Calculated properties

formula & symmetry & functional & formation energy [eV/atom] \\
\hline
ordered ZrRh6Al0.5Ga0.5 & I4/mmm, tetragonal & r2SCAN meta-GGA & -0.57 \\